DFT results

Crystal  Space group  System  Functional  Remark  Energy of substitution [eV]
In5Ga2Sb7  I-4m2  Si substituting for Sb (site 3 of 4), 1 in 14  GGA-PBEsol  -  0.9
L12 Pt3Sn  Pm-3m  Lu substituting for Sn, 1 in 8  r2SCAN+SOC  -  -3.0
Nb5Si3  Fmmm  Ga substituting for Nb (site 1 of 3), 1 in 20  rMS-RPBEl  doubtful: it includes the strain energy of another functional's geometry  2.0
Mo₃RuCo₂Si₃  P3m1  Ga at the Si position (GaSi) (next to 3 Co, 3 Mo, 1 Ru and 3 Si), 1 out of 12  HSE06 hybrid DFT  doubtful: the cells may differ in a second way, such as a distortion that only some of them made, so their differences needn't come from the stated change  0.6
MgCrO₃  R3̄  Ga at the Cr position (GaCr), 1 out of 8  r2SCAN+rVV10  doubtful: it includes the strain energy of another functional's geometry  0.8
Sr₂Au₄CuSi₃  P4̄m2  Ag at the Au position (AgAu) (site 2 of 3), 1 out of 12  BLYP  doubtful: it includes the strain energy of another functional's geometry  0.4
SnSi₃C₂Ge₂  Pm  Bi at the Sn position (BiSn) (site 1 of 2), 1 out of 4  HSE06 hybrid DFT  doubtful: it includes the strain energy of another functional's geometry  1.9
Ba₃Hf₂InO₉  P3̄m1  Sr at the Ba position (SrBa) (site 1 of 2), 1 out of 6  rev-vdW-DF2  doubtful: it includes the strain energy of another functional's geometry  0.2
V₂MoFe  P4/mmm  Ni at the Fe position (Ni(Fe)), 1 out of 8  GGA-PBEsol  -  0.3
MgHfZn₂  Fm3̄m  Cu at the Mg position (CuMg), 1 out of 8  SevenNet-0 (machine-learned potential)  -  0.4
YInSe₃  R3m  I at the Se position (ISe) (next to 1 In), 1 out of 21  rVV10  -  0.1
NiCN₂  Cmcm  P at the N position (PN), 1 out of 16  vdW-DF-C09  doubtful: it includes the strain energy of another functional's geometry  1.9